Simulation summary

Task: estimate the LDA result for a neutral V_Ge center in Y₃AgAl₃Ge₂ (P31m, #157) (vs. pure elements, 27 atoms/cell) (remark: doubtful: it includes the strain energy of another functional's geometry).
Answer: E_f 2.47 eV

Q: What does HSE06 give for a neutral H interstitial in AuAg14Zn (Amm2) (32-atom cell, from the pure elements) (remark: doubtful: it includes the strain energy of another functional's geometry)?
A: The E_f is 0.73 eV.

Task: estimate the r2SCAN result for a neutral V_Si center (site 5 of 7) in Ti₃WGeSi₇ (P2, #3) (vs. pure elements, 36 atoms/cell).
Answer: E_f 2.11 eV

Q: What does MACE-MPA-0 (machine-learned potential) give for a neutral Auᵢ center in NiAu₇ (Fm3̄m, #225) (32-atom simulation cell, Ni-rich chemical potentials)?
A: The E_f is 1.76 eV.

Q: What does LDA give for a neutral Sc_Cu center in ScCu₄Al (F4̄3m, #216) (vs. pure elements, 24 atoms/cell) (remark: doubtful: it includes the strain energy of another functional's geometry)?
A: The E_f is 1.10 eV.

Task: estimate the PBEsol+D3 result for a neutral Ga_In center (site 1 of 2) in In₄GaAl₃Sb₈ (R3m, #160) (vs. pure elements, 32 atoms/cell) (remark: doubtful: it includes the strain energy of another functional's geometry).
Answer: E_f -0.02 eV

Task: estimate the HSE06 result for a neutral V_Sb center in Ga₂Al₂P₃Sb (P3m1, #156) (vs. pure elements, 32 atoms/cell) (remark: doubtful: it includes the strain energy of another functional's geometry).
Answer: E_f 2.06 eV

Task: estimate the LDA result for a neutral Ta_Co center (next to 2 Co, 2 Ir, 6 Ru and 2 Ta) in TaRu₃IrCo₃ (P4̄m2, #115) (vs. pure elements, 32 atoms/cell) (remark: doubtful: it includes the strain energy of another functional's geometry).
Answer: E_f -0.61 eV

Q: What does PBEsol+D3 give for a neutral Liᵢ center in InHS (P1̄, #2) (vs. pure elements, 24 atoms/cell) (remark: doubtful: it includes the strain energy of another functional's geometry)?
A: The E_f is -0.83 eV.

Q: What does r²SCAN+D3(BJ) give for a neutral Vac_V center (next to 6 Ga and 6 V) in V₅Ga₃ (I4̄m2, #119) (32-atom simulation cell, V-rich chemical potentials)?
A: The E_f is 1.99 eV.

Q: What does r²SCAN+D3(BJ) give for a neutral Bi-on-Te antisite in Sr3Bi2S4Te2 (R-3m) (33-atom cell, from the pure elements)?
A: The E_f is 1.44 eV.

Task: estimate the rMS-RPBEl result for a neutral Si interstitial in CaIrPtSi2 (P4/nmm) (30-atom cell, from the pure elements) (remark: doubtful: it includes the strain energy of another functional's geometry).
Answer: E_f 3.09 eV

Q: What does HSE06 give for a neutral Y_Rh center in Y₂RhSi₂ (C2/m, #12) (vs. pure elements, 30 atoms/cell) (remark: doubtful: it includes the strain energy of another functional's geometry)?
A: The E_f is 3.24 eV.

Task: estimate the LDA result for a neutral Pd_Ti center in Sr₂TiPd₃As₄ (P4̄m2, #115) (vs. pure elements, 40 atoms/cell) (remark: doubtful: it includes the strain energy of another functional's geometry).
Answer: E_f 0.69 eV

Q: What does r²SCAN+D3(BJ) give for a neutral V_Pt center (next to 3 Se and 3 Te) in PtSeTe (P3̄m1, #164) (vs. pure elements, 36 atoms/cell)?
A: The E_f is 2.25 eV.

Q: What does PBEsol give for a neutral V_W center (site 1 of 2) in Ta₂W₂MoSi₁₀ (Fmm2, #42) (vs. pure elements, 45 atoms/cell)?
A: The E_f is 4.05 eV.